Simulation summary

Na2Co5Mo4O16Cl4 (P-1) by r2SCAN+U => G-modulus 28.3 GPa, Young modulus 74.3 GPa, Poisson's ratio 0.31, density 3.91 g/cm3, hydrostatic bulk modulus 64.1 GPa, A^U 0.63; vs observed: Na2Co5Mo4O16Cl4 (C2/m): density 3.92 g/cm³ (single crystal, X-ray density, X-ray diffraction)
Ba5Sn2As6 (Pbam) by r2SCAN+rVV10 => DOS-weighted average of E − E_VBM over occupied As 4s states -9.83 eV, 4p orbital population per As atom (occupied states) 4.4, DOS-weighted average of E − E_VBM over occupied As 4p states -1.64 eV
MgHg2Cd2Te5 (I-4m2) by hybrid DFT (HSE06) => theoretical energy gap 1.1 eV
CaLa3Bi2 (P-4m2) by r2SCAN+rVV10 => intraband plasma frequency 1.83 eV, rms electron group velocity at EF 3.10 ×10⁵ m/s, product of electrical resistivity ρ and carrier mean free path λ 48.0 ×10⁻¹⁶ Ω m², ħω_p,min 0.36 eV, maximum plasma frequency 2.23 eV, resistivity × MFP along the best axis 32.5 ×10⁻¹⁶ Ω m²
Ba2In2O5 (I-42m) by DFT (r2SCAN) => 5p orbital population per Ba atom (occupied states) 5.8, DOS-weighted average of E − E_VBM over occupied Ba 5p states -10.65 eV, 5s orbital population per In atom (occupied states) 0.6, DOS-weighted average of E − E_VBM over occupied In 5s states -4.56 eV, 5p orbital population per In atom (occupied states) 0.8, DOS-weighted average of E − E_VBM over occupied In 5p states -2.47 eV
Mg3Rh4Ga (R-3m) by DFT (r2SCAN) => ε′(633 nm) -3.6, imaginary part of the dielectric function at 633 nm 13
Sr3PtGa10O20 (C2/m) by DFT (r2SCAN) => electron DOS effective mass 0.36 m_0, effective conduction band density of states (300 K) 5.5e+18 per cm³, energy separation to the next conduction band 0.40 eV, mh 3.1 m_0, m*_DOS,h 6.5 m_0, Nv at 300 K 4.2e+20 per cm³
VSnSb (Fddd) by DFT (r2SCAN) => elastic stiffness C44 75.0 GPa, elastic stiffness C55 80.9 GPa, elastic stiffness C66 71.0 GPa
Ca2Ag3Ga2 (C2/m) by DFT (r2SCAN) => Ca 3d contribution to N(EF) in states per eV per Ca atom 0.39, Ag 4d contribution to N(EF) in states per eV per Ag atom 0.057, Ga 4s contribution to N(EF) in states per eV per Ga atom 0.029, Ga 4p contribution to N(EF) in states per eV per Ga atom 0.73
CrAmTeO6 (P-31c) by r2SCAN+U => 3d orbital population per Cr atom (occupied states) 4.1, DOS-weighted average of E − E_VBM over occupied Cr 3d states -2.94 eV, 6d orbital population per Am atom (occupied states) 1.0, DOS-weighted average of E − E_VBM over occupied Am 6d states -4.83 eV, 5f orbital population per Am atom (occupied states) 6.2, DOS-weighted average of E − E_VBM over occupied Am 5f states -0.65 eV
Ni3ZnC (Pm-3m) by DFT (r2SCAN) (remark: metallic, and in good metals electrons carry most of the heat) => bulk/shear modulus ratio 3.46, compressional wave velocity 6.05 km/s, transverse sound velocity 2.76 km/s, mean acoustic wave velocity 3.12 km/s, characteristic Debye temperature Θ 425 K, glass limit of κ_lat 1.4 W/(m K)
Mn5Ti(PO4)6 (P1) by r2SCAN+U => electron effective mass me* at 3° to [110] 0.84 m_0, electron effective mass me* at 4° to [1−10] 0.92 m_0, effective mass of electrons at an angle of 3° to the normal of the ab plane 27 m_0
Fr2Zn2Se3 (C2/m) by hybrid DFT (HSE06) => theoretical energy gap 2.0 eV
Y3CBi (Cmmm) by DFT (r2SCAN) => dip position in the reflection spectrum 520 nm, reflectivity at the dip 37 %
Sc2Rh5SnSi2 (P4/mbm) by DFT (r2SCAN) => DOS(EF) 0.40 per eV per atom
SrMgAgZn (R3m) by DFT (r2SCAN) => principal EFG component Vzz at the Sr site -4.84 ×10²¹ V/m², asymmetry parameter η of the Sr EFG tensor 0.00, modulus of the strontium nuclear quadrupole coupling e²Qq/h 35.7 MHz, highest NQR transition frequency for Sr 5.94 MHz, principal EFG component Vzz at the Mg site 2.57 ×10²¹ V/m², asymmetry parameter η of the Mg EFG tensor 0.00
ScVSbO6 (C2/c) by r2SCAN+U => ⟨μ_spin(V)⟩ including induced moments 1 μB
La6Sb3P2Te (C2/m) by r2SCAN+rVV10 => ⟨q_Bader⟩(La) 1.62 e, ⟨q_Bader⟩(Sb) -1.60 e, ⟨q_Bader⟩(P) -1.80 e, ⟨q_Bader⟩(Te) -1.32 e
Pd4Al3Ge (R3) by DFT (r2SCAN) => 4p orbital population per Ge atom (occupied states) 2.7, Ge 4p-band center vs. EF (occupied states) -4.70 eV
Ti2Mn2Ir2ZnAl (P-4m2) by DFT (r2SCAN) => DOS(EF) 0.68 per eV per atom
K3Si(NO3)F6 (P63/mmc) by DFT (r2SCAN) => bulk/shear modulus ratio 1.85, compressional wave velocity 4.03 km/s, transverse sound velocity 2.26 km/s, mean acoustic wave velocity 2.51 km/s, characteristic Debye temperature Θ 312 K, glass limit of κ_lat 0.83 W/(m K)
ThAs2 (Pnma) by DFT (r2SCAN) => ε2 at 3 eV excluding the intraband (Drude) term 17, ε2 at 5 eV excluding the intraband (Drude) term 10
Na5Ca2Al(PO4)4 (Cc) by DFT (r2SCAN) => principal EFG component Vzz at the Al site -1.28 ×10²¹ V/m², asymmetry parameter η of the Al EFG tensor 0.16, modulus of the aluminum nuclear quadrupole coupling e²Qq/h 4.53 MHz, highest NQR transition frequency for Al 1.35 MHz
CaIr3Si7 (R-3c) by DFT (r2SCAN) => CIELAB lightness L* 71, CIELAB a* 2, CIELAB b* -1, C* (CIELAB color) 2